Simulation summary

crystal; symmetry; system; method; result
AlInO₃; R3c; Sn_In, site fraction 1/8; DFT (PBEsol); "lattice constant a 5.158 Å; lattice constant c 13.33 Å; mean distance from the doped site to its 6 nearest neighbours 2.189 Å; change in volume per atom 0.670 %"
Al2TeSe; -; Hg substituting for Al (next to 1 Al and 3 Te) in a sheet, 1 in 18; DFT (PBE); "lattice constant a 3.923 Å; height between the outermost atoms 5.353 Å; mean distance from the doped site to its 4 nearest neighbours 2.848 Å; change in area per atom -1.477 %"